MnFe14Si (space group Cmmm) / DFT (r2SCAN) / d ln μ/d ln V of the magnetic moment μ: 0.79 / incompressibility K: 157 GPa
Ba3CoN3 (space group P63/m) / DFT (r2SCAN) / d ln μ/d ln V of the magnetic moment μ: 0.04 / incompressibility K: 29.6 GPa
V5Mo (space group C2/m) / DFT (r2SCAN) / d ln μ/d ln V of the magnetic moment μ: 10.1 / incompressibility K: 155 GPa
Co2ZnSi (space group P4/mmm) / DFT (r2SCAN) / d ln μ/d ln V of the magnetic moment μ: 3.32 / incompressibility K: 192 GPa